According to ωB97M-V/SMD//B3LYP-D4, the second intermediate in the aqueous oxidation of the Si-Ge bond of SiH2(OH)-Ge(GeH3)3 (a cluster model of SiGe) by H2O2 (3 further explicit waters, etchant at 1 mol/L, multistep oxidation; at this point: adduct) has a Wiberg bond index of the Si–Ge bond to the leaving group of 0.94, a net atomic charge of the silicon centre from intrinsic atomic orbitals of 0.86 e and an IAO charge on the leaving Ge of -0.17 e. According to ωB97M-V/SMD//B3LYP-D4, the first transition state in the aqueous oxidation of the Si-Ge bond of SiH2(OH)-Ge(SiH3)3 (a cluster model of SiGe) by H2O2 (3 further explicit waters, etchant at 1 mol/L, multistep oxidation; at this point: Si-O forms and H transfer) has a Wiberg bond index of the Si–Ge bond to the leaving group of 0.87, a net atomic charge of the silicon centre from intrinsic atomic orbitals of 0.96 e, an IAO charge on the leaving Ge of -0.34 e and a Si-O Wiberg bond order (forming bond) of 0.34. According to ωB97M-V/SMD//B3LYP-D4, the SiHF2–GeH3 molecule in water (starting structure, before any attack on the bond at the dash) has a Wiberg bond index of the Si–Ge bond to the leaving group of 0.95, a net atomic charge of the silicon centre from intrinsic atomic orbitals of 1.38 e, an IAO charge on the leaving Ge of 0.19 e, a HOMO energy of -10.286 eV and an E(LUMO) (may correspond to a diffuse state) of 1.073 eV. At the ωB97M-V/SMD//B3LYP-D4 level, the first intermediate of Si–Ge bond scission in Si(GeH3)3-GeH3 (SiGe cluster model) by aqueous OH⁻ (3 further explicit waters, etchant at 1 mol/L, associative path; at this point: adduct) shows a Wiberg bond index of the Si–Ge bond to the leaving group of 0.40, a net atomic charge of the silicon centre from intrinsic atomic orbitals of 0.47 e, an IAO charge on the leaving Ge of -0.22 e and a Si-O Wiberg bond order (new bond) of 0.50.